Formula  Symmetry  System  expt.  Functional  Remark  Result
Ba$_2$SrAl$_2$MoO$_9$  P-3m1, trigonal  -  -  HSE06  doubtful: it includes the strain energy of another functional's geometry  energy of mixing ΔE$_{mix}$ (reference states: Sr$_3$Al$_2$MoO$_9$ and Ba$_3$Al$_2$MoO$_9$, both in space group P-3m1) 6.065 meV/atom
Mg3MoAs4  Pmn21  -  -  HSE06  -  ρ$_{calc}$ 3.732 g/cm³; average nearest-neighbor distance 2.461 Å; lattice constant a 8.392 Å; lattice parameter b 7.299 Å; unit-cell parameter c 6.807 Å; average As-site bond length (4 nearest neighbors) 2.574 Å
Ti$_2$AlAg  P4/mmm, tetragonal  -  -  HSE06  -  near-Fermi-level density of states (DOS, window half-width ≈ 0.4 eV) 0.846 states/eV per atom; maximum zone-centre vibrational frequency of the computational cell 304.3 cm^-1; energy of mixing ΔE$_{mix}$ (reference states: TiAl and TiAg, both in space group P4/mmm) 1.638 meV/atom
NiAs-type beryllium telluride  -  -  -  r²SCAN+D3(BJ)  -  near-Fermi-level density of states (DOS, window half-width ≈ 0.2 eV) 0.145 states/eV per atom; relative energy vs. the sphalerite-type polymorph 542.9 meV/atom
Al$_4$P$_3$As  P-4m2, tetragonal  under uniaxial strain of -1.6% in the [100] direction  -  r²SCAN  -  unit-cell parameter c 11.12 Å; ρ$_{calc}$ 2.742 g/cm³; average nearest-neighbor distance 2.374 Å; minimum first-shell distance around Al 2.365 Å; longest Al–X distance (X = first-shell neighbor) 2.432 Å; mean transverse strain ε$_{trans}$ 0.391 %
SrMnGe  P4/nmm, tetragonal  under uniaxial strain of -2% in the [001] direction  -  PBEsol+SOC  -  theoretical bandgap energy 0.00 eV
In$_5$P$_4$As  Imm2, orthorhombic  -  -  PET-OMAD-S (machine-learned potential)  -  shear modulus (VRH average) 30.34 GPa; Young's modulus (Voigt–Reuss–Hill average) 78.38 GPa; Voigt-Reuss-Hill Poisson ratio ν$_{VRH}$ 0.292; theoretical Vickers hardness (H$_v$, empirical model) 4.582 GPa; polycrystalline longitudinal sound velocity 4.566 km s⁻¹; speed of sound (shear waves, polycrystal) 2.477 km s⁻¹
BeCd$_3$HgTe$_5$  P1, triclinic  -  -  PET-OMat-S (machine-learned potential)  -  speed of sound (shear waves, polycrystal) 1.669 km s⁻¹; elastic Debye temperature θ$_D$ 173.0 K
Rb$_2$AuI  Fm-3m, cubic  in the Cs$_2$AuI lattice  -  PBEsol  -  theoretical bandgap energy 2.70 eV
MgCu2SnTe4  I-42m  -  -  HSE06  -  theoretical minimum vertical band gap 0.914 eV
α-VIr  -  -1.5% [100] uniaxial strain, lateral dimensions fixed  -  WC  -  average v$_F$ 2.815 10⁵ m/s
Zr2InC  R-3m  -  -  MACE-MPA-0 (machine-learned potential)  -  elastic stiffness coefficient c$_{44}$ 46.40 GPa; Voigt-Reuss-Hill Poisson ratio ν$_{VRH}$ 0.272; polycrystalline longitudinal sound velocity 5.239 km s⁻¹; speed of sound (shear waves, polycrystal) 2.934 km s⁻¹; elastic Debye temperature θ$_D$ 368.1 K
Mg$_2$AlTaO$_6$  Fm-3m, cubic  -  -  PBEsol  without LO-TO splitting  highest phonon wavenumber at q = 0 (without LO–TO splitting) 957 cm^-1
RbLaIn$_2$Cl$_6$  R3, rhombohedral  (10-10) plane strained biaxially by +1.6%, remaining dimensions unchanged  -  PBEsol  -  strain energy E$_s$ 1.429 meV/atom; average in-plane stress (σ$_{xx}$ + σ$_{yy}$)/2 (tensile > 0) 0.387 GPa
AlN  Fm-3m  -  AlN (wurtzite, P63mc): band gap 6.2 eV (300 K, direct)  HSE06  -  theoretical bandgap energy 6.07 eV
CuIrS$_2$  P2$_1$/m, monoclinic  -  -  r²SCAN+rVV10  -  E$_{form}$ -0.41 eV atom⁻¹